DFT results

[DFT (r2SCAN)] LiLu2Ir in Fm-3m, #225: ε′(633 nm) = 0.98, imaginary part of the dielectric function at 633 nm = 9.0
[DFT (r2SCAN)] Mg2Pd3Bi2 in R3m: ε′(633 nm) = 7.0, imaginary part of the dielectric function at 633 nm = 16